Q: What does PBEsol give for a nanosheet of arsenic triselenide (As2Se3)?
A: The E_form is -0.11 eV atom⁻¹.

Q: What does PBEsol give for rhombohedral Mg3ZnO4 (R-3m)?
A: The E_form is -2.40 eV atom⁻¹.